crystal & case & functional & remark & result \\
\hline
fluorinated α-Al2O3(1-102), with 8.2 terminal F and 8.2 bridging F per nm² & surface F atom (bonded to Al, and to Hf of the adsorbate; 0.1 Å below the adsorbate-free surface's top heavy atom; F-Al 1.73 Å, F-adsorbate Hf 2.19 Å) beside reacted HfCl4 (split into Cl3Hf (on F) and Cl (on Al)), coverage 0.82 per nm² & r²SCAN on r²SCAN+rVV10 geometries & the surface is metastable, as it has a lower form; other products may be lower & Bader atomic charge q(F) in the electronic ground state -0.83 e; net Bader charge of the core-ionized fluorine atom, core-hole charge included -0.03 e \\
bare wurtzite ZnO(101̄0) surface & F atom (in F4W; bonded to W, and to Zn of the surface) of the adsorbed product of the step WF5* → WF4* + F* (earlier: WF6 dissociates at its bond to F), adsorbed at an areal density of 0.75/nm² & r²SCAN on r²SCAN+rVV10 geometries & the product may have lower forms & Bader atomic charge q(F) in the electronic ground state -0.74 e \\